Formula; System; Theory; Remark; Result
Fe_n cluster (n = 5) on silylated α-cristobalite SiO2(101) (OSiMe3 coverage 2.4 nm⁻², OH coverage 2.4 nm⁻²); energetically preferred 3D or upright adsorption geometry; r²SCAN+rVV10; "may include a change of the surface itself; an atom lies within the surface"; "shortest Fe-Fe distance in the cluster 2.31 Å; shortest distance to a surface H atom 2.01 Å; net atomic charge summed over the cluster, Bader method 0.25 e; net Hirshfeld spin moment of the cluster 15.7 Bohr magnetons; cluster–support adhesion energy, E_adh (gas-phase cluster fixed in the adsorbed geometry as reference, positive for binding) 1.64 eV"
4-atom Fe cluster on the Ag(111) surface; energetically preferred flat adsorption geometry; r²SCAN+rVV10; -; "shortest Fe-Fe distance in the cluster 2.32 Å; shortest distance to a surface Ag atom 2.59 Å; net atomic charge summed over the cluster, Bader method 0.81 e; net Hirshfeld spin moment of the cluster 13.1 Bohr magnetons; cluster–support adhesion energy, E_adh (gas-phase cluster fixed in the adsorbed geometry as reference, positive for binding) 5.91 eV"